DFT results

compound; system; functional; remark; C_Q (e²qQ/h) of ⁶⁷Zn [MHz]
low-density non-crystalline InGaZnO4 (mass density 5.53 g/cm³); "Zn atom (bonded to 4 O and 1 H; to 4 O without the defect; 2.02 Å from the defect) at interstitial H (charge -1; as H on metal; nearest metals Ga at 1.6 Å, Zn at 2.0 Å, Ga at 2.6 Å, Zn at 3.1 Å and In at 3.2 Å)"; HSE06 on r²SCAN geometries; "such values missed their lab check; a learned potential made the glass; usually not the lowest form at this charge"; -23.8